| compound | method | remark | result |
|---|---|---|---|
| gas-phase reaction SiMe2Cl2 + HF → SiMeFCl2 + CH4 | r2SCAN-D4//PBE0-D3(BJ) | not checked against measurements; the barrier from the reactants' complex may be much higher | one-step activation enthalpy at 298 K relative to the separated reactants 135.3 kJ/mol |
| the gas-phase reaction IrCp(CO)2 + NH3 → Ir(NH2)(CO)2 + CpH | PBE0-D3(BJ) | not checked against measurements; the saddle lies below the separated products; the barrier from the reactants' complex may be much higher | one-step activation enthalpy at 298 K relative to the separated reactants 109.7 kJ/mol; activation entropy at 298 K and 1 bar for a single step, relative to separated reactants -154 J/(mol K) |
| gas-phase reaction AlMe2Cl + H2O → AlMeCl(OH) + CH4 | r2SCAN-D4//PBE0-D3(BJ) | not checked against measurements; the reactants first form a complex; the barrier from the reactants' complex may be much higher | one-step activation enthalpy at 298 K relative to the separated reactants -32.6 kJ/mol |
| the gas-phase ligand exchange SnCl4 + SiH3N(CH3)2 → Sn(N(CH3)2)Cl3 + SiH3Cl | PW6B95-D3(BJ)//ωB97X-D3(BJ) | not checked against measurements | activation enthalpy at 298 K relative to the separated reactants on the singlet surface 28.0 kJ/mol |